When CaMn4Ge6 (I-42m) is calculated with vdW-DF-C09, the density of states within about 0.4 eV of the Fermi level is 0.708 states/eV per atom, the spin polarisation near the Fermi level is -35.13 % and the largest spin moment on one atom is 1.456 μB.

When the (100) surface of SrS3 (Aea2) (16.9 Å thick film) is calculated with DFT-HSE06, the mean distance to the nearest neighbour is 2.297 Å, the distance between the film's outermost nuclei is 15.80 Å and the shortest distance between two atoms is 2.067 Å.

When Sn substituting for Tl in Fr2AgTlI6 (Fm-3m) (1 in 4) is calculated with SCAN+rVV10 (remark: doubtful), the density of states within about 0.4 eV of the Fermi level is 0.270 states/eV per atom.

We ran DFT (LDA) on a neutral missing As atom (next to 4 Al) in ordered In0.25Al0.75P0.5As0.5 (Amm2) (32-atom supercell) (remark: doubtful: the moment doesn't fit the electron count, so bands are partly filled on this k-mesh) and found that its net spin moment of the cell is 0.555 μB and its largest spin moment on one atom is 0.136 μB.